{"formula": "free-standing ZrO₂ slab (parent phase: polar orthorhombic Pca21, orientation: (010), cation layers: 6)", "case": "polar axis c, with 2 HF taken up on each face per 27 Å² cell", "xc": "r2SCAN on r2SCAN+rVV10 geometries", "remark": "not checked against measurements; sensitive to the arrangement of H", "magnitude of the difference between its faces' vacuum levels [eV]": 0.15}
{"formula": "free-standing Hf₀.₅Zr₀.₅O₂ slab (parent phase: polar orthorhombic Pca21, orientation: (010), cation layers: 6)", "case": "polar axis c, Hf and Zr in alternate planes, with 2 HCl taken up on each face per 27 Å² cell", "xc": "PBEsol on r2SCAN+rVV10 geometries", "remark": "not checked against measurements; sensitive to the arrangement of H", "magnitude of the difference between its faces' vacuum levels [eV]": 0.00}
{"formula": "M-phase (P21/c) HfO₂ (001) film with 8 layers of metal ions and vacuum on both sides", "case": "with 2 H2O taken up on each face per 26 Å² cell", "xc": "LDA on r2SCAN+rVV10 geometries", "remark": "not checked against measurements; sensitive to the arrangement of H", "magnitude of the difference between its faces' vacuum levels [eV]": 0.00}